DFT results

SrHfP$_2$ in No. 166 by PBEsol -> E$_{form}$ -1.24 eV atom⁻¹
MnGeF6 in P-1 by GW (G0W0 from r2SCAN) -> computed E$_g$ 6.50 eV
KInS in No. 11, (001) plane strained biaxially by +1% by r2SCAN+SOC -> mean atomic volume 30.9 Å3/atom
tetragonal BaPdAlSi2 in I4mm, #107 by optB88-vdW -> density of states N(E) averaged over approximately E$_F$ ± 0.2 eV 0.369 states/eV per atom
Mg$_2$ZrAu$_4$Ge in No. 123 by PBEsol -> compression modulus 105 GPa
AgCuSb in F-43m, -1.5% biaxial strain in the (001) plane by PET-OMAD-S (machine-learned potential) -> frequency of the lowest Γ-point optical mode (negative values denote imaginary frequencies) 104.2 cm^-1
CsCdClBr2 in P21/m by WC -> E$_{form}$ -1.52 eV atom⁻¹
Ca$_2$Au in No. 64 by TPSS -> density of states N(E) averaged over approximately E$_F$ ± 0.2 eV 0.784 states/eV per atom
Be$_3$CdSe$_2$Te$_2$ in No. 42 by DD-r2SCANH -> computed E$_g$ 2.73 eV
ordered In$_{0.4}$Al$_{0.6}$As in No. 119, pressure: 4 GPa by PET-MAD-S 1.6 (machine-learned potential) (remark: without LO-TO splitting) -> highest Γ-point phonon frequency 398 cm^-1
zinc-blende CdS, (110) plane strained biaxially by +1% by WC -> computed E$_g$ 0.90 eV; vs experiment: unstrained CdS (zincblende, F-43m): band gap = 2.4 eV (300 K, direct)
CsRb$_2$Bi$_3$Te$_2$SSe$_3$ in No. 8 by LDA (remark: doubtful: it includes the strain energy of another functional's geometry) -> E$_{form}$ -0.71 eV atom⁻¹